Simulation summary

Zr₃NaN₄(011̄8) surface (R3̄m, No. 166) by DFT (r2SCAN) → work function Φ 2.40 eV
beta-BiPd(110) surface by DFT (r2SCAN) → work function Φ 4.30 eV
AlCuPt₂(112) surface (I4/mmm, No. 139) by r²SCAN+rVV10 → work function Φ 5.14 eV
Sc₂KAsS₂(0001) surface (P6₃/mmc, No. 194) by r²SCAN+rVV10 → work function Φ 1.58 eV
Ag₁₇Ca₂(101̄1) surface (R3̄m, No. 166) by DFT (r2SCAN) → work function Φ 3.84 eV
Ni6GeB2 (Immm), (111) surface, no spin by DFT (r2SCAN) → work function Φ 5.07 eV
NiAs-type niobium monosulfide(101̄0) surface (P6₃/mmc, No. 194) by DFT (r2SCAN) → work function Φ 4.07 eV
CaZr4Al2C3 (P-3m1), (0001) surface by DFT (r2SCAN) → work function Φ 2.93 eV
Zn₂PtNi₅(111) surface (P4̄m2, No. 115) by DFT (r2SCAN) → work function Φ 4.57 eV
RhB (P63/mmc), (10-12) surface by r²SCAN+rVV10 → work function Φ 5.07 eV
GaCaN(110) surface (P4/nmm, No. 129) by DFT (r2SCAN) → work function Φ 3.34 eV
Zr₂As(111) surface (P4/nmm, No. 129) by r²SCAN+rVV10 → work function Φ 3.78 eV